r2SCAN+rVV10 run on Ga3AlO6 in Pna21 finished: vertical energy gap from the conduction band edge to the next band up = 2.26 eV, smallest separation ΔE_min to the next band for near-edge hole states = 0.00 eV, minimum eigenvalue of the hole effective-mass tensor = 2.62 m0, hole effective mass in the heaviest direction = 25.96 m0, abs(Ev↑ − Ev↓) = 0.00 eV, splitting between the top two valence bands at the VBM = 0.05 eV